Computed values

Ga2Ag4Y3 (C2/m, no. 12) was studied in r2SCAN, where its bulk modulus K equals 78 GPa. Pt6RhW (I4/mmm, no. 139) was studied in r2SCAN, where its resistivity–mean free path product along the worst axis equals 13.5 ×10⁻¹⁶ Ω m². Within r2SCAN, CoFeW (Imma, no. 74) is found to have a formation enthalpy of 0.11 eV per atom. Within r2SCAN, Mg2Ni3In3 (P63/mcm) is found to have a reflectivity at 450 nm of 60 %, a reflectivity at 550 nm of 54 %, a reflectivity at 633 nm of 64 % and a reflectivity at 650 nm of 65 %. NaCrS2O8 (P-3, no. 147) was studied in r2SCAN+U, where its ab-plane effective electron mass equals 30 mₑ. Within r2SCAN+U+rVV10, Cu2AgK3Br8 (P-3m1, no. 164) is found to have an unscreened plasma frequency of 1.11 eV, an RMS Fermi velocity of 2.16 ×10⁵ m/s, a ρλ of 93.3 ×10⁻¹⁶ Ω m², a minimum plasma energy ħω_p of 0.14 eV, a Drude plasma energy (maximum over directions) of 1.36 eV and a product of bulk resistivity and mean free path (ρ0λ) along the optimal axis of 62.7 ×10⁻¹⁶ Ω m². Within r2SCAN, the 119Sn Mössbauer spectrum of Sn3AlY4 (Pmm2, no. 25) is found to have a site-averaged isomer shift δIS (CaSnO3 or SnO2 reference) of 1.84 mm/s. Y4MgZn5 (P4/mmm) was studied in r2SCAN, where its shortest Mg–Zn bond length equals 2.90 Å and its shortest Y–Zn bond length equals 3.06 Å. Within r2SCAN+U, GaNiFrF6 (Imma, no. 74) is found to have a mean combined spin moment of each Ni atom and the polarization it induces of 2 μ_B. Within r2SCAN, Cu4Zn3 (I4/mmm) is found to have an ε2^inter(0.5 eV) of 54, an ε2^inter(0.75 eV) of 12, an ε2^inter(1 eV) of 4.8, an ε2^inter(1.25 eV) of 2.3, an ε2^inter(1.5 eV) of 1.6 and an ε2^inter(2 eV) of 2.4. NaFr2SbCl6 (Fm-3m, no. 225) was studied in r2SCAN+rVV10, where its splitting of the top two valence bands equals 1.20 eV. Within r2SCAN, La2OS2 (Cmc21) is found to have a ⟨q_Bader⟩(La) of 2.00 e, a ⟨q_Bader⟩(O) of -1.35 e and a ⟨q_Bader⟩(S) of -1.32 e. Within r2SCAN, monoclinic Co2NiSe4 is found to have a magnetization M of 0.00 Bohr magnetons per atom. Within r2SCAN, LaNi2Sn2 (I4/mmm) is found to have a La 5d projected DOS at the Fermi level (states/eV per La atom) of 0.94, a La 4f projected DOS at the Fermi level (states/eV per La atom) of 0.078, a Ni 3d projected DOS at the Fermi level (states/eV per Ni atom) of 0.83, a Sn 5s projected DOS at the Fermi level (states/eV per Sn atom) of 0.045 and a Sn 5p projected DOS at the Fermi level (states/eV per Sn atom) of 0.40. MnAgRbCl6 (C2, no. 5) was studied in r2SCAN+U+rVV10, where its V/N equals 29.2 Å^3/atom. Zr5Al (P4/mmm) was studied in r2SCAN, where its V/N equals 22.0 Å^3/atom.